Calculated properties

With r2SCAN+rVV10, we obtain for tin sulfide (SnS3) in No. 147 a formation enthalpy of -0.36 eV per atom.
With r2SCAN meta-GGA, we obtain for Ta2VNi6Ga3 in P63/mmc a formation enthalpy of -0.36 eV per atom.
Calculations on Sb2SiSe5 in C2/m with HSE06+D3 yield a formation enthalpy of -0.33 eV per atom.
With r2SCAN+rVV10, we obtain for gold molybdenum telluride (Au4MoTe4) in No. 2 a formation enthalpy of -0.06 eV per atom.
With r2SCAN+rVV10, we obtain for AuWSe3 in C2/m a formation enthalpy of -0.37 eV per atom.
With r2SCAN meta-GGA, we obtain for ZnGeSiO5 in No. 4 a formation enthalpy of -2.20 eV per atom.
With r2SCAN meta-GGA, we obtain for Y3MoN5 in P63mc a formation enthalpy of -1.48 eV per atom.
With r2SCAN+rVV10, we obtain for silver aluminum sulfide (Ag5AlS4) in No. 40 a formation enthalpy of -0.42 eV per atom.
With r2SCAN meta-GGA, we obtain for yttrium rhodium titanium oxide (YRhTiO5) in No. 55 a formation enthalpy of -2.68 eV per atom.
With r2SCAN+rVV10, we obtain for pilsenite (Bi4Te3) a formation enthalpy of -0.20 eV per atom.
With r2SCAN meta-GGA, we obtain for LiHgPb2 in Pmmm a formation enthalpy of -0.14 eV per atom.
Calculations on copper palladium fluoride (CuPd2F6) in No. 2 with r2SCAN meta-GGA yield a formation enthalpy of -1.53 eV per atom.